Computed values

the reaction TeI₂(g) + e⁻ → TeI(g) + I⁻(g) was studied in PBE0-D3(BJ)//ωB97X-D3(BJ) (remark: not checked against measurements), where its reaction threshold energy from thermochemistry at 0 K equals -1.39 eV.